DFT results

the magnesium/indium phosphide (110) metal-semiconductor junction was studied in r2SCAN with HSE06 band edges (remark: this method failed a lab check: a barrier's change between two contacts on one III–V crystal; this method failed a lab check: a barrier's change between two nitrides or other such compounds on Si or Ge), where its n-SBH equals -0.152 eV and its p-SBH equals 1.49 eV.
P4/mmm TiAlN2(001) [rock salt (100)] on P63/mmc YCuO2(11-22), fit 3 was studied in r2SCAN+rVV10 with HSE06 band edges (remark: this method failed a lab check: a barrier's change between two metals on one substrate), where its n-SBH equals 0.916 eV and its p-SBH equals 3.01 eV.